Computed values

At the r2SCAN level, Sr5CaAl2O8F2 (Fmm2) shows a shear modulus μ of 64 GPa and a Young's modulus (Y) of 159 GPa. At the r2SCAN level, Ta11PtSi24 (C2) shows a shear modulus μ of 137 GPa and a Young's modulus (Y) of 331 GPa. According to r²SCAN+rVV10, 4H-SiC has a shear modulus μ of 202 GPa and a Young's modulus (Y) of 469 GPa. In experiments on it, the Young's modulus is 480 GPa (4H, single crystal, 298 K, p-type layer, doubly-clamped beams, resonant beam frequency). In experiments on SiC (α, P63mc), the shear modulus is 200 GPa. At the r²SCAN+rVV10 level, MnNiP2 (Pmc21) shows a shear modulus μ of 105 GPa and a Young's modulus (Y) of 237 GPa.